PBEsol gives V2C (space group P-3m1) (on the lattice of Nb2C) a mean nearest-neighbour (NN) spacing of 2.056 angstrom and an avg. NN distance at the V site (3 neighbors) of 2.056 angstrom.
PBEsol predicts that CdLuGe (space group P6_3/mmc) (cell parameters taken from LuAuGe) has a mean nearest-neighbour (NN) spacing of 2.713 angstrom and an avg. NN distance at the Cd site (7 neighbors) of 2.844 angstrom.
PBEsol predicts that Ga2InP3 (space group I-4m2) (cell parameters taken from InGa2As3) has a mean nearest-neighbour (NN) spacing of 2.492 angstrom and an avg. NN distance at the P site (4 neighbors) of 2.516 angstrom.
PBEsol predicts that tantalum disilicide (space group P6_222) (cell parameters taken from CrSi2) has a mean nearest-neighbour (NN) spacing of 2.443 angstrom and an avg. NN distance at the Ta site (10 neighbors) of 2.499 angstrom.
PBEsol predicts that TiSiC2 (space group R3m) (+1.5% biaxial strain in the (0001) plane, other dimensions held) has a mean nearest-neighbour (NN) spacing of 1.943 angstrom, a minimum first-shell coordination distance d_min of C of 1.910 angstrom and a maximum distance from C to its first-shell neighbors of 2.077 angstrom.
PBEsol predicts that L12 Ni3Ge (space group Pm-3m) (cell parameters taken from Ni3Si) has a mean nearest-neighbour (NN) spacing of 2.448 angstrom and an avg. NN distance at the Ge site (12 neighbors) of 2.448 angstrom.
PBEsol predicts that HfNb2N3 (space group I4/mmm) (on the lattice of HfZr2N3) has a mean nearest-neighbour (NN) spacing of 2.204 angstrom and an avg. NN distance at the Nb site (6 neighbors) of 2.287 angstrom.
r2SCAN predicts that RuMoN (space group P4/nmm) (cell parameters taken from TaRuN) has a mean nearest-neighbour (NN) spacing of 2.093 angstrom and an avg. NN distance at the Mo site (5 neighbors) of 2.167 angstrom.
PBEsol predicts that InTi2B (space group P6_3/mmc) (cell parameters taken from Ti2InC) has a mean nearest-neighbour (NN) spacing of 2.345 angstrom and an avg. NN distance at the B site (6 neighbors) of 2.146 angstrom.
PBEsol gives Li2F (space group P-3m1) (cell parameters taken from Ag2F) a mean nearest-neighbour (NN) spacing of 2.107 angstrom and an avg. NN distance at the Li site (3 neighbors) of 2.107 angstrom.
r2SCAN predicts that B2NAs (space group P-4m2) (+2% biaxial strain in the (100) plane, other dimensions held) has a mean nearest-neighbour (NN) spacing of 1.802 angstrom, a minimum first-shell coordination distance d_min of N of 1.730 angstrom and a maximum distance from N to its first-shell neighbors of 1.759 angstrom.
PBEsol gives AuBaAs (space group P6_3/mmc) (cell parameters taken from BaAuSb) a mean nearest-neighbour (NN) spacing of 3.021 angstrom and an avg. NN distance at the As site (3 neighbors) of 2.741 angstrom.